{"compound": "Ti3Ta3Ge4", "space_group": "No. 38", "method": "r2SCAN+rVV10", "remark": "doubtful: it includes the strain energy of another functional's geometry", "formation energy per atom [eV per atom]": -0.60}
{"compound": "GaAlTe3", "space_group": "No. 9", "method": "HSE06 hybrid DFT", "formation energy per atom [eV per atom]": -0.49}